r2SCAN predicts that NaPrFeH6 (sodium praseodymium iron hydride) (#156) has a minimum Fe–H interatomic distance of 1.59 Å, a minimum Na–H interatomic distance of 2.39 Å and a minimum Pr–H interatomic distance of 2.41 Å.